Calculated properties

* near-interface V_As at the cation-terminated In0.5Ga0.5As(001)/Al2O3 interface, 2.0 Å into the In0.5Ga0.5As from interface 1, its upper cation-terminated (001) face against Al2O3: r2SCAN meta-GGA (remark: one site in one model; one charge is only metastable; includes a wider rearrangement of the stack; the same calculation in HSE06 missed its lab check) energy of the +3/+1 transition level relative to the valence-band edge of In0.5Ga0.5As -0.63 eV, energy of the +2/+1 transition level relative to the valence-band edge of In0.5Ga0.5As -1.20 eV, energy of the +1/0 transition level relative to the valence-band edge of In0.5Ga0.5As 0.43 eV, energy of the +1/-1 transition level relative to the valence-band edge of In0.5Ga0.5As 0.39 eV, energy of the 0/-1 transition level relative to the valence-band edge of In0.5Ga0.5As 0.35 eV, energy of the -1/-2 transition level relative to the valence-band edge of In0.5Ga0.5As 1.53 eV
* V_P-F complex near the interface of coherently strained In0.5Ga0.5As on InP(001), 2.3 Å deep in InP, measured from interface 1: HSE06 hybrid DFT (remark: one site in one model; includes a wider rearrangement of the stack; this method missed its lab check) energy of the +2/0 transition level relative to the valence-band edge of In0.5Ga0.5As 0.27 eV